r2SCAN run on Ti on In's site near the interface of amorphous HfO2 on amorphous In2O3, 3.0 Å into the amorphous In2O3 from interface 1 (remark: one site in one model; a metastable level in HSE06; the glass itself may hold the carrier; the same calculation in HSE06 missed its lab check) finished: E(+3/+2) − E_V, with E_V of amorphous In2O3 = 0.88 eV, E(+2/+1) − E_V, with E_V of amorphous In2O3 = 0.23 eV